First-principles data

compound, system, method, remark, step dipole moment per period (positive if it lowers the work function) [D]
nickel disilicide (NiSi₂), "B step (close-packed, with a triangular microfacet) on the (111) surface, fluorite structure, unreconstructed, terrace ending in a whole Si-Ni-Si layer, one layer high, from the vicinal (331) surface with terraces 7.7 Å wide, third lowest-energy edge termination in PBEsol at midway chemical potentials, whose least coordinated atom is Si with 4 neighbours, with 1 more Si atom per period than the crystal and its terraces would have", r²SCAN+rVV10 on rescaled PBEsol geometries, such dipoles came out smaller than the few measured ones, -0.325